First-principles data

Q: What does PBEsol give for BaNi2P4 (I4/mmm) (r2SCAN structure)?
A: The product ρλ of resistivity and mean free path (constant mean free path, along a) is 17.7 ×10⁻¹⁶ Ω m², the product ρλ of resistivity and mean free path (constant mean free path, along c) is 20.0 ×10⁻¹⁶ Ω m² and the product ρλ of resistivity and mean free path (constant mean free path, from the conductivity's mean over directions) is 18.4 ×10⁻¹⁶ Ω m².

Q: What does PBEsol give for TiBe12 intermetallic (I4/mmm, #139) (cell and coordinates from the r²SCAN meta-GGA)?
A: The product ρλ of resistivity and mean free path (constant mean free path, along a) is 16.7 ×10⁻¹⁶ Ω m², the product ρλ of resistivity and mean free path (constant mean free path, along c) is 7.94 ×10⁻¹⁶ Ω m² and the product ρλ of resistivity and mean free path (constant mean free path, from the conductivity's mean over directions) is 12.2 ×10⁻¹⁶ Ω m².

Task: estimate the r2SCAN + spin-orbit coupling result for LuAg4 intermetallic (I4/m, #87) (cell and coordinates from the r²SCAN meta-GGA).
Answer: product ρλ of resistivity and mean free path (constant mean free path, along a) 16.5 ×10⁻¹⁶ Ω m², product ρλ of resistivity and mean free path (constant mean free path, along c) 14.4 ×10⁻¹⁶ Ω m² and product ρλ of resistivity and mean free path (constant mean free path, from the conductivity's mean over directions) 15.7 ×10⁻¹⁶ Ω m²

Q: What does r2SCAN + spin-orbit coupling give for LaGa6 intermetallic (P4/nbm, #125) (cell and coordinates from the r²SCAN meta-GGA)?
A: The product ρλ of resistivity and mean free path (constant mean free path, along a) is 23.5 ×10⁻¹⁶ Ω m², the product ρλ of resistivity and mean free path (constant mean free path, along c) is 56.4 ×10⁻¹⁶ Ω m² and the product ρλ of resistivity and mean free path (constant mean free path, from the conductivity's mean over directions) is 29.2 ×10⁻¹⁶ Ω m².

Q: What does r2SCAN give for Zr5Sb3As (P6_3/mcm, #193) (cell and coordinates from the r²SCAN meta-GGA)?
A: The product ρλ of resistivity and mean free path (constant mean free path, along a) is 21.9 ×10⁻¹⁶ Ω m², the product ρλ of resistivity and mean free path (constant mean free path, along c) is 13.2 ×10⁻¹⁶ Ω m² and the product ρλ of resistivity and mean free path (constant mean free path, from the conductivity's mean over directions) is 17.9 ×10⁻¹⁶ Ω m².

Task: estimate the r2SCAN result for the strontium aluminum silicide Sr3Al2Si2 (Immm, #71) (r2SCAN-relaxed structure, a < b < c).
Answer: product ρλ of resistivity and mean free path (constant mean free path, along a) 24.4 ×10⁻¹⁶ Ω m², product ρλ of resistivity and mean free path (constant mean free path, along b) 38.6 ×10⁻¹⁶ Ω m², product ρλ of resistivity and mean free path (constant mean free path, along c) 440 ×10⁻¹⁶ Ω m² and product ρλ of resistivity and mean free path (constant mean free path, from the conductivity's mean over directions) 43.4 ×10⁻¹⁶ Ω m²

Task: estimate the r2SCAN + spin-orbit coupling result for the niobium boride Nb3B4 (Immm, #71) (r2SCAN-relaxed structure, a < b < c).
Answer: product ρλ of resistivity and mean free path (constant mean free path, along a) 8.82 ×10⁻¹⁶ Ω m², product ρλ of resistivity and mean free path (constant mean free path, along b) 11.0 ×10⁻¹⁶ Ω m², product ρλ of resistivity and mean free path (constant mean free path, along c) 12.7 ×10⁻¹⁶ Ω m² and product ρλ of resistivity and mean free path (constant mean free path, from the conductivity's mean over directions) 10.6 ×10⁻¹⁶ Ω m²

Q: What does LAK give for B2 AlPd (Pm-3m, #221) (remark: not checked against measurements)?
A: The product ρλ of resistivity and mean free path (constant mean free path) is 8.11 ×10⁻¹⁶ Ω m².

Q: What does PBEsol give for the calcium rhodium boride Ca3Rh8B6 (Fmmm, #69) (r2SCAN-relaxed structure, a < b < c)?
A: The product ρλ of resistivity and mean free path (constant mean free path, along a) is 19.6 ×10⁻¹⁶ Ω m², the product ρλ of resistivity and mean free path (constant mean free path, along b) is 24.1 ×10⁻¹⁶ Ω m², the product ρλ of resistivity and mean free path (constant mean free path, along c) is 19.0 ×10⁻¹⁶ Ω m² and the product ρλ of resistivity and mean free path (constant mean free path, from the conductivity's mean over directions) is 20.7 ×10⁻¹⁶ Ω m².

Q: What does HSE06 give for Sc2MgGa2 intermetallic (P4/mbm, #127) (cell and coordinates from the r²SCAN meta-GGA)?
A: The product ρλ of resistivity and mean free path (constant mean free path, along a) is 22.9 ×10⁻¹⁶ Ω m², the product ρλ of resistivity and mean free path (constant mean free path, along c) is 11.2 ×10⁻¹⁶ Ω m² and the product ρλ of resistivity and mean free path (constant mean free path, from the conductivity's mean over directions) is 17.0 ×10⁻¹⁶ Ω m².

Q: What does PBEsol give for Li2PtIn (F-43m) (r2SCAN structure)?
A: The product ρλ of resistivity and mean free path (constant mean free path) is 9.45 ×10⁻¹⁶ Ω m².

Q: What does HSE06 give for CaZn2Al2 intermetallic (I4/mmm, #139) (cell and coordinates from the r²SCAN meta-GGA)?
A: The product ρλ of resistivity and mean free path (constant mean free path, along a) is 11.3 ×10⁻¹⁶ Ω m², the product ρλ of resistivity and mean free path (constant mean free path, along c) is 12.5 ×10⁻¹⁶ Ω m² and the product ρλ of resistivity and mean free path (constant mean free path, from the conductivity's mean over directions) is 11.7 ×10⁻¹⁶ Ω m².

Task: estimate the HSE06 result for Pd5Bi2 intermetallic (C2/m, #12) (relaxed using the r2SCAN functional, b the shortest axis and a the longest).
Answer: product ρλ of resistivity and mean free path (constant mean free path, from the conductivity's mean over directions) 18.2 ×10⁻¹⁶ Ω m²

Q: What does LAK give for α-Bi2Pd (C2/m, #12) (relaxed using the r2SCAN functional, b the shortest axis and a the longest)?
A: The product ρλ of resistivity and mean free path (constant mean free path, from the conductivity's mean over directions) is 17.5 ×10⁻¹⁶ Ω m².

Q: What does PBEsol give for YRh5 (P6/mmm) (r2SCAN structure)?
A: The product ρλ of resistivity and mean free path (constant mean free path, along a) is 8.47 ×10⁻¹⁶ Ω m², the product ρλ of resistivity and mean free path (constant mean free path, along c) is 5.54 ×10⁻¹⁶ Ω m² and the product ρλ of resistivity and mean free path (constant mean free path, from the conductivity's mean over directions) is 7.20 ×10⁻¹⁶ Ω m².

Task: estimate the HSE06 result for PdSn intermetallic (Pnma, #62) (r2SCAN-relaxed structure, b < a < c).
Answer: product ρλ of resistivity and mean free path (constant mean free path, along a) 15.2 ×10⁻¹⁶ Ω m², product ρλ of resistivity and mean free path (constant mean free path, along b) 15.1 ×10⁻¹⁶ Ω m², product ρλ of resistivity and mean free path (constant mean free path, along c) 20.4 ×10⁻¹⁶ Ω m² and product ρλ of resistivity and mean free path (constant mean free path, from the conductivity's mean over directions) 16.6 ×10⁻¹⁶ Ω m²